crystal  symmetry  case  method  remark  result
splitting of CF3C(O)2CHC(CF3)O* into co-products CHC(CF3)O* and CF3C(O)O* on the (211) face of rhodium  -  -  RPBE//rev-vdW-DF2  not checked against measurements  reaction energy E_rxn, non-interacting separate adsorbates -2.10 eV
monoclinic ZrO2  P21/c  Li on Zr's site  DD-RSH-CAM  -  E(+/0) - E_VBM 2.25 eV; E_CBM - E(+/0) 4.04 eV; E(0/3-) - E_VBM 2.38 eV; E_CBM - E(0/3-) 3.91 eV